Simulation summary

Crystal; Space group; Case; Functional; Bond length N-O (at the defect) [Å]
monoclinic HfO2; P21/c; N atom occupying an O lattice site, charge +2, at a 3-fold site of O, C1 symmetry; PBEsol at r²SCAN's lattice; 1.392
alpha-quartz SiO2; P3221; Hf on Si's site next to N on O's site, charge +2, C1 symmetry; PBEsol at r²SCAN's lattice; 1.322